Computed values

crystal	space group	system	functional	remark	result
monoclinic Hf1 N3 Zr2	Cm, monoclinic	-1.2% uniaxial strain along [001]	PET-OMAD-S (machine-learned potential)	-	energy difference ΔE with respect to the unstrained lattice 1.866 meV per atom; tension-positive uniaxial stress -4.380 GPa
rhombohedral C3 Hf2 N1 Ti2	R3m, rhombohedral	-0.8% uniaxial strain along [1-100]	PET-OMAD-S (machine-learned potential)	-	energy difference ΔE with respect to the unstrained lattice 0.916 meV per atom; tension-positive uniaxial stress -3.326 GPa
tetragonal Ba2 Ca1 O9 Ti3	P4/mmm, tetragonal	+1.5% biaxial strain in the (001) plane	SevenNet-0 (machine-learned potential)	-	energy difference ΔE with respect to the unstrained lattice 5.538 meV per atom; average in-plane stress (tensile positive) 4.544 GPa
monoclinic Ga3 O6 Sc1	Cm, monoclinic	-3.6% biaxial strain in the (001) plane	MACE-MPA-0 (machine-learned potential)	-	energy difference ΔE with respect to the unstrained lattice 28.20 meV per atom; average in-plane stress (tensile positive) -10.86 GPa
orthorhombic Al1 In2 P2 Sb1	Imm2, orthorhombic	+0.75% biaxial strain in the (100) plane	DFT (PBEsol)	-	energy difference ΔE with respect to the unstrained lattice 1.131 meV per atom; average in-plane stress (tensile positive) 0.909 GPa
rutile TiO2	-	-3% biaxial strain in the (001) plane	PET-OMat-S (machine-learned potential)	-	energy difference ΔE with respect to the unstrained lattice 20.90 meV per atom; average in-plane stress (tensile positive) -10.89 GPa
monoclinic Al2 Ga1 In1 O6	Cm, monoclinic	-1% uniaxial strain along [100]	DFT (PBE)	-	energy difference ΔE with respect to the unstrained lattice 0.249 meV per atom; tension-positive uniaxial stress -0.534 GPa
LiCr3O8	Pnnm	+2% uniaxial strain along [001], other dimensions held	PET-OMat-S (machine-learned potential)	not the ground state	energy difference ΔE with respect to the unstrained lattice 2.523 meV per atom; tension-positive uniaxial stress 3.195 GPa
orthorhombic ordered Sn2.25Si0.75O4	C222, orthorhombic	+3% biaxial strain in the (001) plane, other dimensions held	DFT (PBEsol)	-	energy difference ΔE with respect to the unstrained lattice 13.98 meV per atom; average in-plane stress (tensile positive) 4.747 GPa
B1 TbAs	-	-0.75% biaxial strain in the (001) plane	SevenNet-0 (machine-learned potential)	-	energy difference ΔE with respect to the unstrained lattice 1.448 meV per atom; average in-plane stress (tensile positive) -1.259 GPa
Bi3Te2Se	P3m1	-0.5% biaxial strain in the (0001) plane	PBE+D3(BJ)	-	energy difference ΔE with respect to the unstrained lattice 0.324 meV per atom; average in-plane stress (tensile positive) -0.333 GPa
tetragonal ordered Mg0.2Zn0.8O	I-4m2, tetragonal	-0.75% uniaxial strain along [001]	rigid-ion Morse (force field)	-	energy difference ΔE with respect to the unstrained lattice 0.083 meV per atom; tension-positive uniaxial stress -0.295 GPa